First-principles data

With r2SCAN+SOC, we obtain for ordered Sr0.5Ca1.5RuGa [Cm, monoclinic] a calculated band-gap energy of 0.0 eV. With r2SCAN+rVV10, we obtain for YInCl6 [C2/c, monoclinic] an average electron effective mass of 0.97 mₑ. Calculations on ordered Cd0.5Hg0.25Zn0.25S [Cm, monoclinic] with MACE-MPA-0 (machine-learned potential) yield a polycrystalline shear modulus in the Voigt-Reuss-Hill approximation of 17.85 GPa, an aggregate Young's modulus Y (VRH) of 48.19 GPa, a Poisson's ratio from the Hill-averaged bulk and shear moduli of 0.349, an isotropic aggregate V_P of 3.860 km/s, a polycrystalline shear wave velocity of 1.857 km/s and a θ_D from elastic constants of 213.1 K. With DFT-LDA, we obtain for CoCu5 [P2/m, monoclinic] a total magnetic moment per atom of 0.2 Bohr magnetons per atom. Calculations on AgHg2LaBi2 [P-3m1, trigonal] with MACE-MPA-0 (machine-learned potential) yield a ΔH_f of -0.3 eV/atom. With vdW-DF2, we obtain for PtPdAuGa [P4mm] a DOS within ~0.2 eV of E_F of 0.350 states/eV per atom and a mean Fermi speed of 7.326 10⁵ m/s. With rSCAN, we obtain for ordered Cd0.25Hg0.75S [P-43m, cubic] (remark: doubtful: the gap is so narrow that the bands may be inverted) an average electron effective mass of 0.04 mₑ. With PET-OMat-S (machine-learned potential), we obtain for WCu5 [Amm2, orthorhombic] (-1.5% biaxial strain in the (100) plane) an average volume per atom of 12 Å³/atom. With r2SCAN+rVV10, we obtain for PbAs [C2/m, monoclinic] (-3% uniaxial strain along [001]) a DOS within ~0.4 eV of E_F of 0.177 states/eV per atom, an E_strain of 5.301 meV/atom and a σ (uniaxial, tension positive) of -1.986 GPa. With vdW-DF-cx, we obtain for UPdAu4 [F-43m, cubic] a ΔH_f of 0.0 eV/atom. Calculations on K2NaSbO4 [I-4, tetragonal] with B1WC yield a calculated minimum direct band gap of 4.388 eV. With r2SCAN-L, we obtain for AlIn3Se4 [P1] (P1 order with 50% unlike pairs) (remark: doubtful: it includes the strain energy of another functional's geometry) a total energy with respect to the Cm-ordered phase of -9.950 meV/atom. With hybrid DFT (HSE06), we obtain for ScIrAl [P-62m, hexagonal] (remark: doubtful: it includes the strain energy of another functional's geometry) a ΔH_f of -1.1 eV/atom. Calculations on Hf2TiO5 [Cmc21, orthorhombic] (at 8 GPa) with DFT (r2SCAN) (remark: doubtful: the cell's symmetry or starting geometry may have kept it from a lower structure) yield an average volume per atom of 13 Å³/atom. With HSE12s, we obtain for SrAu2Al2 [P4/nmm, tetragonal] a calculated band-gap energy of 0.0 eV. With DFT (r2SCAN), we obtain for NbV7B8 [C2] (+1% biaxial strain in the (001) plane) a DOS within ~0.4 eV of E_F of 0.349 states/eV per atom, an E_strain of 4.101 meV/atom and an average in-plane stress (tensile positive) of 6.854 GPa. Calculations on H2HgF4 [C2/m] with SCAN0 yield a calculated minimum direct band gap of 6.056 eV. Calculations on RbKAgP [P21/m, monoclinic] with LAK yield a calculated band-gap energy of 1.6 eV. Calculations on Ti2Cu3 [I4/mmm, tetragonal] (+1% biaxial strain in the (001) plane) with hybrid DFT (HSE06) (remark: doubtful: the k-mesh, or the interpolation on it, may be too coarse) yield a largest atomic spin magnetic moment of 0.615 Bohr magnetons. With r2SCAN+D3(BJ), we obtain for Pb4H6Cl10Si4 [P-1] (at 4.5 GPa) an average electron effective mass of 0.49 mₑ. Calculations on Sr3Zn4Si2 [C2/m] with DFT (PBEsol) yield a ΔH_f of -0.3 eV/atom. Calculations on Mo7Ni3 [C2/m, monoclinic] with DFT (PBEsol) yield a ΔH_f of 0.1 eV/atom. With DFT-LDA, we obtain for In3P2Sb [I4/mmm] (at 3 GPa) a DOS within ~0.2 eV of E_F of 0.507 states/eV per atom. With r2SCAN+rVV10, we obtain for Hf3Fe [Pm-3n, cubic] (remark: not the ground state) a total magnetic moment per atom of 0.3 Bohr magnetons per atom.